| Crystal | Symmetry | Functional | Volume [Å³ per atom] |
|---|---|---|---|
| BaPdGe₂ | Cmcm | r2SCAN | 23.6 |
| WMo₃ | Fm3̄m | r2SCAN | 15.7 |
| CoNi6Al | Fm-3m | r2SCAN | 10.8 |
| MgAg₅ | Cmmm | revTPSS | 16.9 |